DFT results

compound, symmetry, theory, result
L21 Cu2MnAl, -, r²SCAN, plasma frequency 7.24 eV; rms Fermi velocity 9.23 ×10⁵ m/s; resistivity times mean free path 9.29 ×10⁻¹⁶ Ω m²; spin polarisation of current 55 %
SrCoIrB2, I-4m2, r²SCAN, volume 15.1 Å³/atom
K2LiRh3F12, R-3m, r²SCAN shifted to the HSE06 gap, refractive index at 589 nm (across c) 1.72; refractive index at 589 nm (along c) 1.66
BaAl3Ge2, "C2/m, monoclinic", r²SCAN, mean interband ε2 from 800 to 2500 nm 21
Pd6Au5Bi, Immm, r²SCAN, mean Bader charge (Pd) -0.01 e; mean Bader charge (Au) -0.15 e; mean Bader charge (Bi) 0.78 e
BaPt4Ge4, I4/m, r²SCAN, states at the Fermi level per eV per atom of its element (Ba 5d) 0.49; states at the Fermi level per eV per atom of its element (Pt 5d) 0.17; states at the Fermi level per eV per atom of its element (Ge 4s) 0.099; states at the Fermi level per eV per atom of its element (Ge 4p) 0.19
K6NpO6, "R-3, rhombohedral", r²SCAN+U, formation energy -2.12 eV/atom
CuNiCr4Se8, "F-43m, cubic", r²SCAN, magnetic moment 0.67 μB/atom
NaInCr2O8·2H2O, C2/m, r²SCAN, elastic constant (C46) 3.9 GPa
Ti3PtN, Imma, r²SCAN, plasma frequency 2.32 eV; rms Fermi velocity 2.35 ×10⁵ m/s; resistivity times mean free path 24.6 ×10⁻¹⁶ Ω m²; lowest plasma frequency 1.96 eV; highest plasma frequency 2.65 eV; resistivity times mean free path along best axis 19.7 ×10⁻¹⁶ Ω m²
Ca2Ag3TaO6, "C2/m, monoclinic", r²SCAN shifted to the HSE06 gap, onset of direct absorption at 1 per μm 3.46 eV; calculated onset above band gap 0.23 eV; onset of direct absorption at 10 per μm 4.29 eV; direct absorption at 589 nm 0.00 per μm; efficiency of an ideal solar cell 0.5 μm thick by direct absorption 1.6 %
MnFeAlS4, "P4_122, tetragonal", r²SCAN, bulk modulus 81 GPa